MgZrIrCu [F-43m] | hybrid DFT (HSE06) | computed electronic band gap 0.0 eV
Cu3Cd [Pm-3m] | hybrid DFT (HSE06) | computed electronic band gap 0.0 eV
PtPd2 [Cmcm], -4.5% uniaxial strain along [001] | DFT (PBEsol) | computed electronic band gap 0.0 eV
magnesium germanium diphosphide (MgGeP2) [I-42d], +2% biaxial strain in the (100) plane | hybrid DFT (HSE06) | computed electronic band gap 2.2 eV [expt.: unstrained MgGeP2 (sphalerite, F-43m): band gap 2.0 eV]
YSc2In2N5 [Imm2] | hybrid DFT (HSE06) | computed electronic band gap 2.3 eV
Au2SnSb [R-3m] | AM05 | computed electronic band gap 0.0 eV
LaAlTe2 [Pm] | SCAN0 | computed electronic band gap 1.4 eV
glaserite-type Cs3NaMo2O8 | hybrid DFT (HSE06) | computed electronic band gap 6.2 eV
AuCu [P213] | hybrid DFT (HSE06) | computed electronic band gap 0.0 eV
Sr2AsCl [R-3m] | hybrid DFT (HSE06) | computed electronic band gap 2.1 eV
NaLiAl2Te4 [I-4] | r²SCAN+D3(BJ) | computed electronic band gap 2.9 eV
HfTi2GeO8 [Imm2], on the lattice of HfSn2GeO8 | hybrid DFT (HSE06) | computed electronic band gap 2.9 eV
Ge9C [R3m], +1.6% uniaxial strain along [0001], other dimensions held | DFT (r2SCAN) | computed electronic band gap 0.0 eV
Cs2Sb2STe2Se [P1] | AK13 | computed electronic band gap 2.2 eV
rubidium triiodoplumbate (RbPbI3) [Pnma] | AM05 | computed electronic band gap 2.4 eV
LiMgSc2Pt2 [P-1] | HISS+SOC | computed electronic band gap 0.0 eV